crystal  symmetry  functional  electron effective mass [m_e]
ullmannite-type IrSbSe  -  r²SCAN  1.10
RbKNaBP2  C2/m  r²SCAN+rVV10  1.30
MoP₂O₇  P2₁, #4  r²SCAN+U  7.20
BaAg(SeO₃)₂  C2/c, #15  r²SCAN  5.50